Crystal & Symmetry & System & Theory & Remark & Result \\
\hline
bare Ir(111) surface & - & surface Ir atom (bonded to 9 Ir, and to C of the adsorbate; 0.1 Å above the adsorbate-free surface's top heavy atom; one of 3 alike) beside intact adsorbed Pt(MeCp)Me3, coverage 0.98 per nm² & PBEsol ΔSCF on r2SCAN+rVV10 geometries & its lab check passed, but had no case like this & EB(Ir 4f7/2) (EF = 0, calibrated to one experimental line) 60.50 eV; Ir 4f7/2 CLS relative to the substrate component -0.31 eV \\
amorphous indium gallium zinc oxide with an atomic ratio of In:Ga:Zn = 1:3:6 & - & O atom (neighbours Ga at 1.87 Å (which has 4 O), Zn at 1.90 Å (4 O), Zn at 1.95 Å (4 O), Zn at 2.21 Å (4 O)), defect-free, quenched sample 3, 1 eV broadening, energy scale calibrated to ZnO's measured peak & LAK with a full core hole on r2SCAN geometries & not checked against measurements; a learned potential made the glass & O K-edge absorption intensity at the top of peak 1 of 3 (as a cross section) 1.17 Mb; O K-edge XAS intensity at the top of peak 2 of 3 (as a cross section) 1.13 Mb; O K-edge XAS peak height (absolute cross section, 3rd of 3 peaks) 0.35 Mb \\
InCl3 on an otherwise clean Ru(0001) surface & - & coverage 0.99 per nm², reacted: split into InCl (on Ru) and 2 × Cl (on Ru), 2 In-Cl bonds opened & r2SCAN+rVV10 & - & Σq_Bader over the original adsorbate atoms -0.71 e; change in work function on adsorption (ΔΦ) 0.37 eV \\
the reactant complex of the gas-phase reaction SiCl(CH3)3 + Si(O)(OSiH3)2 → Si(CH3)3(OSiCl(OSiH3)2) & - & singlet; second reactant: a molecular model of a silanone, which is an Si=O; surface modeled: silica & PBE0-D3(BJ)//ωB97X-D3(BJ) & not checked against measurements & H(298 K) − ΣH(free reactants, 298 K) -66.4 kJ mol⁻¹ \\
amorphous gallium zinc oxide with an atomic Ga:Zn ratio of 1:5 & - & Zn atom (bonded to 4 O; 3.94 Å from the defect) at an O vacancy holding one H (charge -1; as H on metal; the missing O was bonded to 4 Zn; nearest metals Zn at 1.7 Å, Zn at 2.1 Å, Zn at 2.2 Å, Zn at 2.7 Å and Ga at 3.1 Å) & DFT-r2SCAN & such values missed their lab check; a learned potential made the glass; it may ionize in a larger cell; metals trap two of the electrons, and in HSE06 such forms are almost never as stable as charge +1 & nuclear quadrupole coupling constant C_Q of ⁶⁷Zn -29.3 MHz; asymmetry parameter of the nuclear quadrupole interaction 0.89 \\
the gas-phase dissociation GeH3(NEt2)⁺ → GeH3 + NEt2⁺ (rearranged) & - & - & ωB97M-V//ωB97X-D3(BJ) & not checked against measurements & dissociation energy D_0 0.50 eV \\
gas-phase reaction Zr(OiPr)4 → ZrH(OiPr)3 + Me2CO & - & - & PBE0-D3(BJ) & not checked against measurements & ΔrH(298 K) 217.2 kJ mol⁻¹; ΔrS(298 K, 1 bar) 160 J/(mol K) \\
Cu(100), with half a layer of Cl in fourfold hollows (c(2×2)) & - & - & PBEsol on r2SCAN+rVV10 geometries & - & electron work function 5.27 eV \\
InGaZnO4 (indium gallium zinc oxide) & P2/m, No. 10 & rhodium on the gallium site (Rh_Ga), Ga and Zn ordered in rows, charge +1, spin 1/2, about Cs symmetry, nucleus: Zn with 4 O at 1.96 to 2.06 Å, 3.42 Å from the atom with the most spin, mean of 2 alike & r2SCAN on HSE06 geometries & the isotropic part lacks core polarization & isotropic part of the zinc-67 hyperfine coupling 5.75 MHz; Zn-67 anisotropic HFCC A_dip (A∥ = A_iso + 2A_dip) 1.32 MHz \\
a free-standing (001) film of 6 cation layers cut from polar orthorhombic (Pca21) HfO2 & - & polar axis c, 1×2 cell, with 2 × (OH⁻ added on the positive face and H⁺ added on the negative face), doped with 1 Mg for Hf and 1 O vacancy per 52 Å² cell, dopants in the outermost cation layer at the polarization's negative face & PBEsol on r2SCAN+rVV10 geometries & the same calculation in r2SCAN+rVV10 missed its lab check; the doped film is only metastable with the dopants in the middle & segregation energy from the film's middle (negative if favorable) -0.979 eV per Mg \\
the gas-phase dissociative ionization e⁻ + RuF2(CO)2 → RuF2(CO) + CO⁺ + 2 e⁻ & - & - & CCSD(T)//ωB97X-D3(BJ) & not checked against measurements; a ground state's spin is unsure & thermodynamic energy threshold E_thr at 0 K 15.30 eV \\
gaseous NiOF & - & name: fluorooxonickel & ωB97M-V//ωB97X-D3(BJ) & - & Ni 3d weight in the excess-electron MO of the relaxed anion 63 %; Ni 4s weight in the excess-electron MO of the relaxed anion 27 %; O 2p weight in the excess-electron MO of the relaxed anion 8 %; root-mean-square (RMS) radius of the orbital occupied by the extra electron in the geometry-optimized anion 1.1 Å \\
TiH(NH2)* dissociation to Ti(NH2)* + H* on the TiN(100) surface exposing both N and Ti & - & - & harmonic transition-state theory on rev-vdW-DF2 & this method missed its lab check on barriers & lg(k_fwd/s⁻¹) at 200 °C -4.2; lg(k_fwd/s⁻¹) at 300 °C -1.1; lg(k_fwd/s⁻¹) at 400 °C 1.0; log10 of the reverse rate constant in s⁻¹ at 300 °C, per site at unit coverages 10.6 \\
Cl replacing one Si atom at a depth of 3.5 Å in Ni-terminated δ-Ni2Si(100) & - & axes b < a < c & rev-vdW-DF2 & metastable, as a structure with a displaced host atom lies lower & Cl height above the topmost atoms of the clean surface -2.92 Å; shift of Cl from its lattice site 0.66 Å; distance from the chlorine atom to its nearest nickel neighbor 2.22 Å; Bader effective charge of Cl -0.53 e; Δr_max (host atoms) 0.63 Å \\
NH2 adsorbed on bare InP(110) & - & coverage 0.68 per nm², intact & ωB97M-V//r2SCAN+rVV10 & the same calculation in r2SCAN+rVV10 missed its lab check & adsorption energy, defined as E(adsorbate/surface) − E(surface) − E(free adsorbate) -1.67 eV \\
CH4(a) → CH3(a) + H(a) on the Si-terminated (112) face of the tetragonal polymorph of MoSi2 & - & - & optB88-vdW//rev-vdW-DF2 & the same calculation in rev-vdW-DF2 missed its lab check & activation barrier relative to the adsorbed reactant 1.55 eV; saddle-point energy with respect to the gaseous reactant 1.37 eV \\
Si2N2O & Cmc21 & Cu on Si's site, charge -2, spin 1/2, about C1 symmetry, nucleus: Si with 1 O at 1.57 Å and 3 N at 1.74 to 1.75 Å, 3.02 Å from the atom with the most spin & DFT-HSE06 & the isotropic part lacks core polarization & ²⁹Si a_iso -9.01 MHz; silicon-29 dipolar hyperfine coupling constant (A∥ − A_iso)/2 -1.32 MHz \\
pseudomorphic Al0.25Ga0.75N on GaN(0001) & - & N atom (bonded to 4 Ga at 1.91 to 1.97 Å; 2.4 Å from the defect's centre; 6.1 Å into the GaN from the interface at the N face (000-1) of GaN) at interstitial H (charge -1; 5.5 Å into the GaN from the interface at the Ga face (0001) of GaN) in a stack & DFT-HSE06 & one small model of the interface; the alloy is an ordered stand-in & q_IAO(N) in the ground state -0.87 e \\
4H-carborundum & - & iron on the silicon site (Fe_Si), 4H polytype, hexagonal (h) Si site, neutral, 1e20 defects/cm³, averaged over directions & HSE06 (partly with r2SCAN force constants) + T-matrix and Boltzmann transport & the same calculation in r2SCAN missed its lab check; from a small supercell, whose images affect the defect strongly & lattice thermal conductivity κL at 300 K for a boundary mean free path of 20 nm 26.7 W/mK; lattice thermal conductivity κL at 300 K for a boundary mean free path of 100 nm 60.8 W/mK; lattice thermal conductivity κL at 300 K for a boundary mean free path of 1000 nm 126 W/mK \\
amorphous indium gallium zinc oxide with an atomic ratio of In:Ga:Zn = 5:1:6 & - & Zn atom (bonded to 4 O; 2.50 Å from the defect) at interstitial H (charge -1; as a hydroxyl; nearest metals Zn at 2.3 Å, Zn at 2.3 Å, Zn at 2.5 Å, In at 2.6 Å and Ga at 2.7 Å) & DFT-r2SCAN & not checked against measurements; a learned potential made the glass; it may ionize in a larger cell; metals trap two of the electrons, and in HSE06 such forms are almost never as stable as charge +1; includes a lasting rearrangement of the glass; without the cell's charged background, about 0.2 eV higher per unit of positive charge; with the core hole its sign may differ & initial-state ΔBE(Zn 1s) vs. the Zn mean in the defect-free film 0.15 eV; defect-induced initial-state shift in the Zn 1s binding energy of the same atom 0.14 eV \\
gaseous GeMe3Cl & - & name: chlorotrimethylgermane & B2GP-PLYP-D3(BJ)//ωB97X-D3(BJ) & not checked against measurements & first vertical ionization energy 10.22 eV; adiabatic ionization energy 9.50 eV \\
the aqueous cleavage of the Si-N bond of Si(NH2)2F-NHSiH3 (a cluster model of silicon nitride) by HF & - & 6 further explicit waters, etchant at 1 mol/L, associative path & LC-ωPBE-D3(BJ)/SMD//B3LYP-D4 & this method missed its lab check & ΔG(separated reactants → adduct Int4) at 25 °C -78.5 kJ mol⁻¹; G_rel (TS5, H transfer, 25 °C, zero at separated reactants) -49.4 kJ mol⁻¹; free-energy difference at 25 °C (fifth intermediate, an adduct, minus separated reactants) -48.1 kJ mol⁻¹; Gibbs energy of the sixth transition state relative to the separated reactants (H transfer, 25 °C) -39.3 kJ/mol; ΔG(isolated reactants → adduct IM6) at 25 °C -38.0 kJ mol⁻¹; Gibbs energy of the seventh transition state relative to the separated reactants (Si-N breaks, 25 °C) -18.3 kJ/mol \\
alpha-aluminum(III) oxide & R-3c, No. 167 & fluorine-hydrogen pair (F_O–H_i), charge -1, spin 1/2, about C1 symmetry, nucleus: Al with 6 O at 1.79 to 2.00 Å, 3.22 Å from the atom with the most spin & DD-PBE0 on HSE06 geometries & this charge is never the stable one & ²⁷Al quadrupolar coupling constant -6.58 MHz; Voronoi spin population of the atom 0.009 electrons \\
O(2×1)/Mo(110) with threefold-hollow adsorption at θ_O = 0.5 & - & intact adsorbed N2O, coverage 0.89 per nm² & r2SCAN on r2SCAN+rVV10 geometries & at best metastable, as a reacted form is lower & work function with the adsorbate present 5.55 eV \\